(001)-oriented PdIn surface (P213), 7.8 Å thick film / HSE06 (remark: doubtful: it includes the strain energy of another functional's geometry) / surface energy: 0.9 J/m2
(110)-oriented Al2SiTe surface (I-42d), 6.3 Å thick film / HISS (remark: doubtful: it includes the strain energy of another functional's geometry) / surface energy: 0.8 J/m2
(100)-oriented Zr2TaGe2 surface (P4/mbm), 6.9 Å thick film / PET-OMAD-S (machine-learned potential) / surface energy: 2.3 J/m2
(11-20)-oriented AcTlSe2 surface (R-3m), 4.5 Å thick film / r2SCAN+SOC (remark: doubtful: it includes the strain energy of another functional's geometry) / surface energy: 0.5 J/m2
(11-20)-oriented InSbSnS surface (R3m), 9.5 Å thick film / optB86b-vdW (remark: doubtful: it includes the strain energy of another functional's geometry) / surface energy: 0.4 J/m2
(010)-oriented BaPtNiAl5 surface (Imm2), 14.4 Å thick film / PBEsol / surface energy: 1.3 J/m2
Mg4IrRhGe2 (P-6m2), (11-20) surface, 8.5 Å film / HSE06 (remark: doubtful: it includes the strain energy of another functional's geometry) / surface energy: 1.3 J/m2
(10-11)-oriented Ba2Sr7 surface (P-3m1), 10.5 Å thick film / HISS (remark: doubtful: it includes the strain energy of another functional's geometry) / surface energy: 0.3 J/m2
Ge9C (Imm2), (100) surface, 3.8 Å film / vdW-DF2 (remark: doubtful: it includes the strain energy of another functional's geometry) / surface energy: 0.5 J/m2
(0001)-oriented Mg3YCu3 surface (P63/m), 8.7 Å thick film / PET-MAD-S 1.6 (machine-learned potential) / surface energy: 1.1 J/m2
Pd5Au (C2/m), (100) surface, 9.0 Å film / AM05 (remark: doubtful: it includes the strain energy of another functional's geometry) / surface energy: 1.6 J/m2
(100)-oriented Ag2Sn surface (I4/mmm), 9.1 Å thick film / LDA (remark: doubtful: it includes the strain energy of another functional's geometry) / surface energy: 0.9 J/m2
SrIrNiZn (R3m), (11-20) surface, 8.4 Å film / GAM (remark: doubtful: it includes the strain energy of another functional's geometry) / surface energy: 1.0 J/m2
(10-10)-oriented GaAl2P3 surface (P31m), 17.3 Å thick film / optB88-vdW (remark: doubtful: it includes the strain energy of another functional's geometry) / surface energy: 0.9 J/m2
(11-20)-oriented Ti4GaSn surface (P-6m2), 9.2 Å thick film / PET-OMAD-S (machine-learned potential) / surface energy: 1.6 J/m2
Sr2CuSi (R3m), (11-20) surface, 4.2 Å film / HSE06 (remark: doubtful: it includes the strain energy of another functional's geometry) / surface energy: 0.6 J/m2
(100)-oriented RuCo2CuAl4 surface (I4/mmm), 7.9 Å thick film / HSE03 (remark: doubtful: it includes the strain energy of another functional's geometry) / surface energy: 1.7 J/m2
(010)-oriented Cu2SnTe3 surface (Imm2), 19.3 Å thick film / r2SCAN+SOC / surface energy: 0.3 J/m2
(11-20)-oriented PtNi3Cu2Al4 surface (P3m1), 8.0 Å thick film / r2SCAN+rVV10 / surface energy: 1.9 J/m2
TiWNi2Si2 (P21/m), (010) surface, 3.6 Å film / HSE06 (remark: doubtful: it includes the strain energy of another functional's geometry) / surface energy: 2.5 J/m2
Ag2TlAsS4 (I222), (001) surface, 12.1 Å film / HISS (remark: doubtful: it includes the strain energy of another functional's geometry) / surface energy: 0.1 J/m2
(100)-oriented Pb2SSe surface (P4/nmm), 13.0 Å thick film / PET-OMat-S (machine-learned potential) / surface energy: 0.3 J/m2
(0001)-oriented TaCo2Ni surface (R-3m), 12.3 Å thick film / EAM (force field) / surface energy: 2.1 J/m2
(001)-oriented ZrSi2O6 surface (C2/c), 5.1 Å thick film / PBEsol / surface energy: 1.5 J/m2
Ga3Al2As5 (I-4m2), (100) surface, 4.0 Å film / r2SCAN / surface energy: 0.6 J/m2
(100)-oriented RhCu surface (I41/amd), 11.1 Å thick film / PBEsol / surface energy: 2.2 J/m2
Sc2SbTe (P63/mmc), (11-20) surface, 4.1 Å film / r2SCAN / surface energy: 0.6 J/m2
(010)-oriented TlInTiF6 surface (Cm), 12.1 Å thick film / PBEsol / surface energy: 0.1 J/m2
(100)-oriented WMo surface (P4/nmm), 4.4 Å thick film / HSE06 (remark: doubtful: it includes the strain energy of another functional's geometry) / surface energy: 3.3 J/m2
(11-20)-oriented ZnHfN2 surface (R-3m), 5.0 Å thick film / vdW-DF3-opt1 (remark: doubtful: it includes the strain energy of another functional's geometry) / surface energy: 1.7 J/m2
(10-11)-oriented Pt2Sn3 surface (R-3c), 11.1 Å thick film / HISS (remark: doubtful: it includes the strain energy of another functional's geometry) / surface energy: 1.1 J/m2
(010)-oriented Zr2Ti3Ge4 surface (P21/c), 10.3 Å thick film / LDA (remark: doubtful: it includes the strain energy of another functional's geometry) / surface energy: 2.4 J/m2